Simulation summary

We ran r²SCAN on substitutional C on the Ge site at the TiGe2(010)/Ge(001) interface (1.24 x 10^14 cm^-2) (remark: another sort of site lies lower; the Fermi level reaches a band edge; an idealized interface; this method failed its lab check) and found that its n-type Schottky barrier ΦBn is 0.29 eV and its Schottky barrier height to p-type material, φBp is 0.06 eV.
When the junction between K0.5Ag0.5Ta0.5Nb0.5O3 and yttrium scandate on a (001) SrTiO3 substrate is calculated with a dielectric-dependent hybrid with spin–orbit coupling (remark: this method failed a lab check: barrier for electrons), the electron barrier from K0.5Ag0.5Ta0.5Nb0.5O3 into YScO3 is 3.335 eV.
When crystalline WN on amorphous HfO2 with 4.5 O/nm² between them is calculated with r2SCAN with HSE06 band edges (remark: a learned potential made the glass; doubtful), the φBp is 3.352 eV.
We ran r2SCAN with HSE06 band edges on the amorphous hafnium oxide–Pt3Mo interface (remark: a learned potential made the glass; doubtful) and found that its φBp is 3.152 eV.
When gold(111)/CrB-type niobium monoboride (010) is calculated with r2SCAN+rVV10, the interfacial cleavage energy is 3.52 J/m^2, the effective work of adhesion min(W_sep, 2γ_metal) is 2.45 J/m^2, the equilibrium contact angle is 0 deg and the interfacial distance is 2.34 Å.
When lanthanum(111)/aluminium diboride-type scandium diboride (10−11) is calculated with r2SCAN+rVV10, the interfacial cleavage energy is 2.37 J/m^2, the effective work of adhesion min(W_sep, 2γ_metal) is 1.70 J/m^2, the equilibrium contact angle is 0 deg and the interfacial distance is 2.30 Å.
When I41md NbAs(101) on F-43m ZnTe(110) is calculated with r2SCAN+rVV10 (remark: this method failed a lab check: work of separation), the work of separation (WoS) is 1.28 J/m^2.
When cubic zinc telluride (110) with a tetragonal zirconia(100) overlayer is calculated with r2SCAN+rVV10 with HSE06 band edges, the hole barrier from ZrO2 into ZnTe is -3.52 eV and the electron barrier from ZnTe into ZrO2 is 0.14 eV.
When I41/amd Mg2NF(001) on Fm-3m PbS(100) is calculated with r2SCAN+rVV10 with HSE06 band edges, the hole barrier from Mg2NF into PbS is -1.38 eV.
When Pnma IrSi(011) on P63/mmc Be(10-10) is calculated with r2SCAN+rVV10, the work of separation (WoS) is 3.20 J/m^2, the shortest nearest-neighbor distance across the interface is 2.21 Å and the contact potential difference is 0.29 eV.
When β-Al0.75Ga1.25O3/β-Al1.25In0.25Ga0.5O3 on β-Al0.75Ga1.25O3(010) is calculated with a dielectric-dependent hybrid with spin–orbit coupling, the electron barrier from β-Al0.75Ga1.25O3 into β-Al1.25In0.25Ga0.5O3 is -0.068 eV, the calculated Eg(β-Al0.75Ga1.25O3) is 5.973 eV and the calculated Eg(β-Al1.25In0.25Ga0.5O3) is 6.064 eV.
When the Pt/GaAs interface with Pt(001) ∥ GaAs(001) is calculated with HSE (remark: an idealized interface; the same calculation in r2SCAN failed its lab check on Si and Ge), the n-type Schottky barrier ΦBn is 0.84 eV and the Schottky barrier height to p-type material, φBp is 0.51 eV.
When hexagonal copper aluminum oxide (10-10) with a cubic gallium arsenide (100) overlayer is calculated with r2SCAN+rVV10 with HSE06 band edges, the hole barrier from GaAs into CuAlO2 is 1.94 eV and the electron barrier from CuAlO2 into GaAs is -0.26 eV.
We ran r2SCAN with HSE06 band edges on molybdenum disilicide on a silicon(100) substrate (remark: this method failed its lab check) and found that its φBn is 0.63 eV and its φBp is 0.49 eV. When MoSi2 on Si is measured, the Schottky barrier for electrons is 0.55 eV (n-type Si) and the Schottky barrier for holes is 0.55 eV (p-type).
When tetragonal silver aluminum selenide (110) with a tetragonal magnesium germanium arsenide (110) overlayer is calculated with r2SCAN+rVV10 with HSE06 band edges (remark: not checked against measurements), the hole barrier from MgGeAs2 into AgAlSe2 is 0.79 eV and the electron barrier from AgAlSe2 into MgGeAs2 is -0.01 eV.
We ran r2SCAN+rVV10 with HSE06 band edges on monoclinic lanthanum oxyorthosilicate (100) with a tetragonal zinc cyanamide (110) overlayer and found that its hole barrier from ZnCN2 into La2SiO5 is 0.50 eV and its electron barrier from La2SiO5 into ZnCN2 is -0.82 eV.
We ran r2SCAN+rVV10 on rhombohedral zinc hexafluorostannate (01-12) covered by tetragonal copper dialuminide (110) (remark: this method failed a lab check: work of separation) and found that its work of separation (WoS) is 0.95 J/m^2.
When tin(100)/Ca-terminated orthorhombic perovskite-type calcium stannate (010) is calculated with r2SCAN+rVV10, the interfacial distance is 2.63 Å.
When monolayer bismuth selenide/silver(100) is calculated with r2SCAN+rVV10 with HSE06 band edges (remark: this method failed a lab check: a barrier's change between two contacts, against spectra), the φBp is 1.841 eV.
When the junction between AlGaN (Al content 31.25%) and AlGaN (Al content 87.5%) on a (0001) GaN substrate is calculated with HSE06 with spin–orbit coupling (remark: this method failed a lab check: barrier for holes), the hole barrier from Al0.3125Ga0.6875N into Al0.875Ga0.125N is 0.239 eV.
When orthorhombic Bi2MoO6(100) covered by orthorhombic lanthanum indate (100) is calculated with r2SCAN+rVV10, the work of separation (WoS) is 1.53 J/m^2, the shortest nearest-neighbor distance across the interface is 2.06 Å and the interface dipole is -0.83 eV.
We ran r2SCAN+rVV10 with HSE06 band edges on Pca21 PtGeSe(010) on I-42m Cu2HgSiTe4(001) and found that its hole barrier from PtGeSe into Cu2HgSiTe4 is -0.08 eV and its electron barrier from Cu2HgSiTe4 into PtGeSe is 0.12 eV.
We ran HSE06 with spin–orbit coupling on the junction between cadmium telluride and HgCdTe (Hg content 31.25%) on a (001) CdTe substrate and found that its electron barrier from CdTe into Hg0.3125Cd0.6875Te is -0.400 eV, its hole barrier from CdTe into Hg0.3125Cd0.6875Te is -0.170 eV, its calculated Eg(CdTe) is 1.266 eV and its calculated Eg(Hg0.3125Cd0.6875Te) is 0.696 eV.
We ran r2SCAN with HSE06 band edges on rhenium on a Ga2AsSb(001) substrate (remark: this method failed a lab check: a barrier's change between two contacts on one III–V crystal; this method failed a lab check: a barrier's change between two nitrides or other such compounds on Si or Ge) and found that its φBn is 0.13 eV and its φBp is 0.28 eV.